Computed values

K4HgP2 (space group R-3m), +1% biaxial strain in the (11-20) plane, other dimensions held | DFT-LDA | CBM effective mass 0.29 m0
Ba2SnWS6 (space group Pmn21) | LAK (remark: doubtful) | CBM effective mass 1.04 m0